1. α-quartz silicon(IV) oxide, Si interstitial (Si_i), charge +3, spin 1/2, about C1 symmetry, nucleus: Si with 4 O at 1.58 to 1.79 Å, part of the defect, 3.64 Å from the atom with the most spin: r2SCAN on HSE06 geometries (remark: this charge is never the stable one; the isotropic part lacks core polarization) isotropic hyperfine constant a(²⁹Si) -9.54 MHz, anisotropic HF interaction constant b for ²⁹Si (defined by A∥ = a + 2b) -1.23 MHz
2. 4H-SiC (space group P63mc), B on C's site, 4H polytype, charge +1, spin 1, on the quasi-cubic site of C, about Cs symmetry, nucleus: Si with 3 C at 1.86 to 1.89 Å and 1 B at 2.01 Å, 2.01 Å from the atom with the most spin, mean of 2 alike: HSE06 hybrid DFT (remark: the ground state is unsure; the isotropic part lacks core polarization) isotropic hyperfine constant a(²⁹Si) 6.63 MHz, anisotropic HF interaction constant b for ²⁹Si (defined by A∥ = a + 2b) -9.54 MHz
3. elemental silicon-I, In–In complex (In_Si–In_Si), charge -1, spin 1/2, about D3d symmetry, nucleus: Si with 4 Si at 2.34 to 2.37 Å, 3.71 Å from the atom with the most spin, mean of 6 alike: HSE06 hybrid DFT (remark: the isotropic part lacks core polarization) isotropic hyperfine constant a(²⁹Si) -18.5 MHz, anisotropic HF interaction constant b for ²⁹Si (defined by A∥ = a + 2b) -2.92 MHz
4. monoclinic hafnium(IV) oxide, Si–H complex (Si_Hf–H_i), charge 0, spin 1/2, about C1 symmetry, nucleus: Si with 3 O at 1.64 to 1.67 Å, part of the defect and with the most spin: r2SCAN on HSE06 geometries (remark: this charge is never the stable one; the isotropic part lacks core polarization) isotropic hyperfine constant a(²⁹Si) -1100 MHz, anisotropic HF interaction constant b for ²⁹Si (defined by A∥ = a + 2b) -55.3 MHz
5. β-trisilicon tetranitride, Cr dopant on a Si site (Cr_Si), charge -1, spin 3/2, about Cs symmetry, nucleus: Si with 4 N at 1.66 to 1.74 Å, 2.97 Å from the atom with the most spin, mean of 2 alike: DD-PBE0 on HSE06 geometries (remark: the isotropic part lacks core polarization) isotropic hyperfine constant a(²⁹Si) -6.40 MHz, anisotropic HF interaction constant b for ²⁹Si (defined by A∥ = a + 2b) 0.47 MHz
6. Si2N2O (space group Cmc21), Al on Si's site next to a vacancy of N, charge -1, spin 1/2, about C1 symmetry, nucleus: Si with 1 O at 1.65 Å and 2 N at 1.74 to 1.77 Å, 2.99 Å from the atom with the most spin: HSE06 hybrid DFT (remark: the isotropic part lacks core polarization) isotropic hyperfine constant a(²⁹Si) -637 MHz, anisotropic HF interaction constant b for ²⁹Si (defined by A∥ = a + 2b) -32.2 MHz